Computed values

Zn4(P2S6)3 [C2/m], P vacancy, site 4i at 0.02 0 0.85, in the growth that favours it most
functional: r2SCAN+rVV10 with HSE06 band edges
formation energy for E_F in the middle of the band gap: 2.01 eV

rutile SnO2 [P42/mnm], F on O's site next to Ga on Sn's site
functional: hybrid DFT (HSE06)
remark: shallow levels aren't counted
upper limit of the stable charge-state range: 1 e
q_min (most negative stable charge): 0 e